DFT results

Q: What does PET-OMat-S (machine-learned potential) give for chalcopyrite copper aluminum ditelluride?
A: The incompressibility is 50 GPa.

Task: estimate the GGA-PBEsol result for Pd3AuP8 [R-3, #148].
Answer: incompressibility 152 GPa

Task: estimate the r²SCAN result for pyrochlore-type scandium disilicate.
Answer: incompressibility 268 GPa

Q: What does HISS give for TlHgGaF6 [P312, #149]?
A: The incompressibility is 32 GPa.

Q: What does PET-OMat-S (machine-learned potential) give for double perovskite La2CoPtO6?
A: The incompressibility is 151 GPa.

Task: estimate the GGA-PBEsol result for In2Al5P2As5 [R3m].
Answer: incompressibility 70 GPa

Q: What does GGA-PBEsol give for magnesium orthosilicate [P-3m1, #164]?
A: The incompressibility is 119 GPa.
As measured, Mg2SiO4 (orthorhombic) has a bulk modulus of 128 GPa (single crystal, adiabatic, ultrasonic).

Task: estimate the DFT-LDA result for BiSbSSe2 [P2/m, #10].
Answer: incompressibility 46 GPa

Task: estimate the PET-MAD-S 1.6 (machine-learned potential) result for HfTiPd4Al2 [P-6m2, #187].
Answer: incompressibility 154 GPa

Task: estimate the PET-OMat-S (machine-learned potential) result for Ba3Au2Ge4 [C2/m].
Answer: incompressibility 46 GPa

Task: estimate the r²SCAN result for La4AgAu3Si4 [Imm2, #44].
Answer: incompressibility 91 GPa

Q: What does PET-OMAD-S (machine-learned potential) give for MgHg4STe4 [I-4m2, #119]?
A: The incompressibility is 42 GPa.